With DFT-r2SCAN, we obtain for an O atom (bonded to 1 In, 2 Ga and 1 Zn at 1.89 to 2.18 Å) in InGaZnO4 in the amorphous phase (defect-free, quenched sample 6) (remark: such values missed their lab check; a learned potential made the glass) a ¹⁷O C_Q of 2.21 MHz and an electric field gradient asymmetry parameter of 0.58.